Simulation summary

| crystal | space group | case | functional | remark | result | lab value |
|---|---|---|---|---|---|---|
| rutile hafnium dioxide | No. 136 | (100) surface plane, d_slab = 4.9 Å | DFT (PBE) | - | electron affinity χ 3.42 eV | HfO2 (phase not stated): electron affinity 2.5 eV |
| triiron silicide | No. 221 | (111) surface plane, d_slab = 4.1 Å | SevenNet-0 (machine-learned potential) | - | surface energy per unit area 1.79 J m⁻² | - |
| Bi2Te3-type indium sesquitelluride | No. 166 | two-dimensional structure, 3-layer | PBE+D4 | - | density of states within about 0.2 eV of the Fermi energy 0.333 states/eV per atom | - |
| TaWCN | No. 25 | P substitutional on C, substitution level 1/8 | DFT (PBEsol) | - | substitution energy E_sub 1.14 eV | - |
| SiC7 | No. 111 | B substitutional on Si, (001)-oriented, in-plane biaxial strain of -1%, 1 of 4 sites doped | DFT (PBE) | - | unit cell dimension a 3.773 Å; c 3.756 Å; ⟨d_NN⟩ (dopant site, 4-fold coordination) 1.605 Å; per-atom volume change ΔV/V_0 -1.861 % | - |
| B33 ZrNi | - | (001) surface plane, d_slab = 6.1 Å | DFT (PBE) | - | vacuum work function 3.81 eV | - |
| NaSr2LaTi4O12 | No. 111 | - | hybrid DFT (HSE06) | - | calculated bandgap energy 3.29 eV | - |
| InGa2Al2As4P | Cm | - | DFT (r2SCAN) | doubtful: it includes the strain energy of another functional's geometry | alloy formation enthalpy from the Cm parent compounds InGa2Al2As5 and InGa2Al2P5 5.983 meV per atom | - |
| MnFe | Pm-3m | - | DFT (PBEsol) | - | atomic volume 10.7 Å3/atom | - |
| InGaSeTe | No. 156 | two-dimensional structure, 3-layer | DFT-LDA | doubtful | valence band maximum below the vacuum level 5.10 eV | - |
| NbSeTe | No. 186 | - | rev-vdW-DF2 | - | formation energy -0.64 eV per atom | - |
| Ru5Pt3 | No. 25 | neutral Ru vacancy defect (site 4 of 5), 32-atom supercell, Pt-rich conditions | DFT (r2SCAN) | doubtful: it includes the strain energy of another functional's geometry | energy of formation 1.82 eV | - |
| In2GaAl2P5 | No. 8 | neutral P vacancy defect (site 1 of 5), periodic cell with 30 atoms | r2SCAN+rVV10 | doubtful: the moment doesn't fit the electron count, so bands are partly filled on this k-mesh | net magnetic moment of the simulation cell (spin only) 0.628 μB; largest single-site spin moment (m_max) 0.048 μB | - |
| Bi5SbTe8Se | - | two-dimensional structure | DFT (r2SCAN) | - | calculated bandgap energy 1.06 eV | - |
| In3AlO6 | R3 | Zr substituting for Al, 1 in 4 | MACE-MPA-0+D3(BJ) (machine-learned potential) | - | substitution energy E_sub -0.70 eV | - |
| Ti2SiGe | No. 12 | neutral Si on the Ti site, 28-atom supercell, elemental reference states | DFT-LDA | doubtful: it includes the strain energy of another functional's geometry | energy of formation 1.35 eV | - |
| WMo2S3Se3 | No. 8 | two-dimensional structure, 1 monolayer | optB88-vdW | doubtful: it includes the strain energy of another functional's geometry | formation energy -0.75 eV per atom | - |
| PbSi5C6 | No. 156 | neutral C vacancy defect (site 3 of 6), 36-atom supercell, elemental reference states | DFT (PBE) | - | energy of formation 2.55 eV | - |
| Si3GeO8 | No. 156 | - | PBEsol0 | doubtful: it includes the strain energy of another functional's geometry | alloy formation enthalpy from the P63/mmc parent compounds SiO2 and GeO2 9.669 meV per atom | - |
| MgZnAl4Se8 | F-43m | - | DFT (PBEsol) | - | D_calc 4.568 g/cm3; mean nearest-neighbour (NN) spacing 2.507 Å; unit cell dimension a 10.64 Å; average distance d_avg from Zn to the 4 nearest atoms 2.474 Å; average distance d_avg from Mg to the 4 nearest atoms 2.513 Å | - |
| Sr2CuO2I2 | No. 139 | two-dimensional structure, 2-layer | DFT-LDA | - | vacuum work function 6.31 eV | - |
| WMoN | No. 74 | (110) surface plane, d_slab = 7.5 Å | DFT (PBE) | - | surface energy per unit area 2.62 J m⁻² | - |
| CsRbW4O12 | No. 216 | - | DFT-LDA | - | atomic volume 15.0 Å3/atom | - |
| Au2WS4 | No. 111 | - | PBE+D3(BJ) | - | unit cell dimension a 5.713 Å; c 5.150 Å; D_calc 6.976 g/cm3; mean nearest-neighbour (NN) spacing 2.330 Å; average layer-to-layer distance 5.150 Å | - |